1. CaCu2S2 (Pnnm): HSE06 hybrid DFT computed minimum direct energy gap 2.17 eV
2. Ba2NbO6Rh (Cmcm): HSE06 hybrid DFT computed minimum direct energy gap 1.81 eV
3. AgBP4Si2 (I-42m): HSEsol computed minimum direct energy gap 1.59 eV, calculated density 3.73 g/cc, energy above the convex hull of competing phases 69 meV atom⁻¹
4. Au2F8Sr (I422): HSE06 hybrid DFT computed minimum direct energy gap 4.40 eV
5. Cs2P2Pt (Cmcm): HSE06 hybrid DFT computed minimum direct energy gap 1.71 eV
6. Co2FeLiS4 (C2): r2SCANh computed minimum direct energy gap 1.62 eV, calculated density 3.34 g/cc
7. Cu2KSe4V (Pma2): HSE06 hybrid DFT computed minimum direct energy gap 1.77 eV
8. As3Ca2CuMn2 (P63/mmc): r2SCAN meta-GGA computed minimum direct energy gap 1.06 eV